Computed values

Q: What does rev-vdW-DF2 give for orthorhombic PbZnTe$_2$ (#38)?
A: The formation energy is -0.18 eV per atom.